silver at the Σ5 (310)[001] symmetric tilt grain boundary in bcc molybdenum, 0.78 nm² per solute atom / DFT-PBEsol (remark: the same calculation in r2SCAN missed its lab check) / lowest segregation energy, referenced to a substitutional site in bulk Mo (negative values favour segregation) -0.67 eV
interfacial Ni at coincident Mo(001)/TiN(001), 0.79 nm² of interface per solute atom, surface cell ratio 8:9, relative rotation 45°, residual TiN strain -0.7% / -0.7% / RPBE (remark: not checked against measurements; an idealized interface, with no sites tried inside the TiN) / lowest segregation energy, referenced to a substitutional site in bulk Mo (negative values favour segregation) -2.42 eV